Simulation summary

RPBE//rev-vdW-DF2 run on the reaction Ru(CH3)Cl(CO)3* + H* → RuCl(CO)3* + CH4* on Al-terminated RuAl(100) finished: ETS − EIS, with the reactants adsorbed separately as the initial state = 1.17 eV